First-principles data

crystal, case, method, remark, q for E_VBM ≤ EF ≤ E_CBM in a-InGaZnO4 [e]
"oxygen vacancy with incorporated chlorine near the interface of amorphous SiO2 on amorphous InGaZnO4, model 2", 1.7 Å into the amorphous SiO2 from interface 1, TASK, one site in one model; shallow levels aren't counted; a nearby site is lower; a lower state of another sort isn't counted, 1
near-interfacial H_i defect in an a-Al2O3/a-InGaZnO4 stack, "5.2 Å into the amorphous Al2O3 from interface 2, bonded to 1 O at charge +1, bonded to 1 Al at charge -1", HSE06, one site in one model; shallow levels aren't counted, 1